Simulation summary

* CrAsSe (P213): DFT (r2SCAN) (remark: doubtful) CBM effective mass 0.42 m0
* Sb2STe2 (R-3m), freestanding sheet, 1-layer: HISS CBM effective mass 0.12 m0
* Sb2SSeI2 (Pm), freestanding sheet, 3L: HSE06+D3(BJ) CBM effective mass 0.27 m0
* AuRhO2 (P63/mmc): r2SCAN+D3(BJ) CBM effective mass 0.56 m0